According to DFT (r2SCAN), RbKLi2S2 (space group P4mm) has an average electron effective mass of 0.38 m0.

According to r2SCAN+rVV10, PdO₂ (space group R3̄m, no. 166) has an average electron effective mass of 1.20 m0.